Simulation summary

| Formula | System | Method | Remark | Energy cost of removal at the easiest site found, with any ligands abstracted from the surface [eV] |
|---|---|---|---|---|
| initially bare Si(111), with adatoms and rest atoms (2×2), after adsorbing 7.8 HCl per nm² | removal of one surface atom as SiCl4(g), 1.53 nm² cell | r2SCAN+rVV10 | not checked against measurements; a rebuilt layer, which a real surface needn't reach; an upper bound | 1.40 |